formula  case  functional  remark  result
tetragonal germania  Zn substitutional on Ge (Zn$_{\mathrm{Ge}}$), net spin 2 μB at charge 0 and 1 μB at charge -1, in a metastable form at charge 0  HISS  -  mass-weighted displacement ΔQ between the charge states (0/-1) 3.46 amu^½ Å; largest displacement of an atom between the charge states (0/-1) 0.23 Å
rutile (titania)  Al substitutional on Ti (Al$_{\mathrm{Ti}}$), net spin 1 μB at charge 0 and 0 μB at charge -1  HISS  depends on the cell's size  mass-weighted displacement ΔQ between the charge states (0/-1) 3.41 amu^½ Å; largest displacement of an atom between the charge states (0/-1) 0.29 Å
alpha-quartz silicon dioxide  vacancy–vacancy defect pair (V$_{\mathrm{O}}$–V$_{\mathrm{O}}$), net spin 1 μB at charge +1 and 0 μB at charge 0, in a metastable form at charge 0  HSE06 hybrid DFT  one charge is never the lowest (negative U)  mass-weighted displacement ΔQ between the charge states (+1/0) 2.34 amu^½ Å; largest displacement of an atom between the charge states (+1/0) 0.36 Å
hexagonal gallium(III) nitride  Fe–vacancy defect pair (Fe$_{\mathrm{Ga}}$–V$_{\mathrm{N}}$), net spin 4 μB at charge +2 and 5 μB at charge +1  HISS  -  mass-weighted displacement ΔQ between the charge states (+2/+1) 6.02 amu^½ Å; largest displacement of an atom between the charge states (+2/+1) 0.39 Å